| Crystal | Case | Method | Remark | Result |
|---|---|---|---|---|
| near-interfacial Si DB (three back bonds to C) with added S in a stack of SiO₂ on {0001}-oriented 4H-SiC | 4H-SiC(0001) Si-face/SiO₂, interface no. 1, 0.8 Å on the semiconductor side | r²SCAN | one site in one model; the site was built around H, so may be tight; a lower structure may be missing; the passivant also bonds to other atoms; not checked against measurements | passivation reaction energy (negative if exothermic) exchanging atoms with orthorhombic S8 (Fermi level at mid-gap of 4H-SiC) -0.12 eV; passivation reaction energy (negative if exothermic) from H2S, releasing H2 (Fermi level at mid-gap of 4H-SiC) 0.16 eV |
| an O vacancy with added S near the interface of SiO2 on Si0.75Ge0.25(001) strained to Si | 0.3 Å into the Si0.75Ge0.25 from interface 1 | r²SCAN | one site in one model; not checked against measurements | passivation reaction energy (negative if exothermic) exchanging atoms with orthorhombic S8 (Fermi level at mid-gap of Si0.75Ge0.25) -1.94 eV; passivation reaction energy (negative if exothermic) from H2S, releasing H2 (Fermi level at mid-gap of Si0.75Ge0.25) -1.66 eV |
| near-interfacial V_O defect with one S atom added, a-Al₂O₃ on a-InGaZnO₄ | 0.7 Å into the a-InGaZnO₄ from interface 2 | HSE | one site in one model; a lower structure may be missing; the passivant doesn't stay bonded at the defect; includes a wider rearrangement of the stack; an unsure charge correction; its depth differs with its charge; not checked against measurements | passivation reaction energy (negative if exothermic) exchanging atoms with orthorhombic S8 (Fermi level at mid-gap of amorphous InGaZnO4) -4.44 eV; passivation reaction energy (negative if exothermic) from H2S, releasing H2 (Fermi level at mid-gap of amorphous InGaZnO4) -4.01 eV |